Computed values

| Formula | Space group | Case | Theory | Remark | Result |
|---|---|---|---|---|---|
| Na3Ba2CaSb2Bi | No. 38 | - | DFT-HSE06 | - | heat of formation -0.93 eV atom⁻¹ |
| NbVC | P3m1 | neutral Nb vacancy (site 1 of 3), 36-atom cell, from the pure elements | DFT-HSE06 | doubtful: it includes the strain energy of another functional's geometry | formation energy 5.15 eV |
| Co6PdPt3Ni6 | No. 42 | - | PET-OMat-S (machine-learned potential) | - | shear modulus (VRH average) 95.02 GPa; Hill-averaged Young's modulus 241.9 GPa; highest Γ-point phonon frequency of the simulation cell 259.6 cm^-1; mixing energy relative to Co3Pt2Ni3 and Co3Pd2Ni3 in the Pmmm structure -1.742 meV atom⁻¹; Voigt-Reuss-Hill Poisson ratio ν_VRH 0.273; longitudinal wave speed cL in a polycrystal 5.045 km s⁻¹ |
| Sc6RuGe2 | P-62m | - | PET-MAD-S 1.6 (machine-learned potential) | - | mean atomic volume 20.4 Å3/atom |
| AlAsSiS | P3m1 | sheet, 3 layers | rVV10 | - | mh* (harmonic average over directions) 0.188 m_0 |
| Sr3CaZr4N8 | No. 12 | - | r2SCAN-L | - | mean density of states in a window of roughly ±0.4 eV centred on EF 0.182 states/eV per atom |
| La4Pt4MgIn | No. 83 | - | DFT (LDA) | doubtful | mixing energy relative to La2Pt2In and La2Pt2Mg in the P4/mbm structure 0.177 meV atom⁻¹ |
| LaAgGeTe3 | No. 11 | Ge_Te⁰ center (next to 1 Ag, 2 Ge and 3 La), pure-element reservoirs, 24-atom supercell | optB88-vdW | doubtful: it includes the strain energy of another functional's geometry | formation energy 2.30 eV |
| CaAg3In | I4mm | (100) surface, 10.3 Å film | DFT-r2SCAN | - | WF 3.61 eV |
| Mo2STe3 | No. 31 | - | r2SCAN+rVV10 | - | lattice parameter a 3.444 Å; lattice parameter b 5.954 Å; c lattice constant 13.97 Å; ρ 7.037 g/cm3; ⟨dNN⟩ 2.563 Å; mean separation ⟨d⟩ between tellurium and its 3 closest neighbors 2.718 Å |
| Ti5In2Bi(100) | No. 139 | slab thickness = 4.2 Å | HISS | doubtful: it includes the strain energy of another functional's geometry | surface energy σ 1.47 J/m2 |
| Sr4Ag | No. 69 | - | DFT-r2SCAN | - | mean density of states in a window of roughly ±0.4 eV centred on EF 1.033 states/eV per atom; shear modulus (VRH average) 8.01 GPa; Hill-averaged Young's modulus 20.69 GPa; Voigt-Reuss-Hill Poisson ratio ν_VRH 0.291; longitudinal wave speed cL in a polycrystal 2.829 km s⁻¹; polycrystalline shear wave velocity 1.535 km s⁻¹ |
| MnFe5Pd3Ni3 | No. 8 | V_Ni⁰ center (site 3 of 3), pure-element reservoirs, 36-atom supercell | vdW-DF2 | doubtful: it includes the strain energy of another functional's geometry | formation energy 1.01 eV |
| LaPtSi2 | No. 15 | Ge_Si center (3-fold site), 1 out of 16 | DFT-PBEsol | - | mean density of states in a window of roughly ±0.4 eV centred on EF 0.369 states/eV per atom |
| Sc3CP | No. 63 | S_C center, 1 out of 6 | DFT-PBEsol | doubtful: the average over energy may be far from the value at the Fermi level itself, and can even change the other way | mean density of states in a window of roughly ±0.4 eV centred on EF 0.720 states/eV per atom |
| Sc2In3GaN6 | No. 12 | - | DFT-r2SCAN | - | minimum interatomic distance 2.139 Å |
| CaPd2Sb | Pnma | Ta substituting for Ca, 1 in 8 | DFT-PBEsol | - | mean density of states in a window of roughly ±0.4 eV centred on EF 0.355 states/eV per atom |
| SrCaGe | No. 216 | Na_Ca center, 1 out of 8 | DFT-r2SCAN | doubtful | total magnetic moment per cell 1 μ_B |
| NbPt2 | Immm | (100) surface, 4.2 Å film | DFT-PBEsol | - | WF 4.91 eV |
| In4PAs3 | No. 166 | V_In⁰ center (next to 6 As), pure-element reservoirs, 32-atom supercell | DFT-PBEsol | - | formation energy 2.00 eV |
| AlGa4NP4 | No. 1 | - | MACE-MPA-0+D3(BJ) (machine-learned potential) | - | bulk modulus B 93 GPa |
| Zr2Si | I4/mcm | - | TM | - | mean density of states in a window of roughly ±0.4 eV centred on EF 0.591 states/eV per atom |
| Mg2CoSn | No. 194 | - | DFT-PBEsol | - | heat of formation -0.14 eV atom⁻¹ |
| Ba2CaIn2Sb4 | No. 12 | V_Ba⁰ center, supercell size: 36 atoms | DFT-HSE06 | - | mean density of states in a window of roughly ±0.4 eV centred on EF 0.157 states/eV per atom |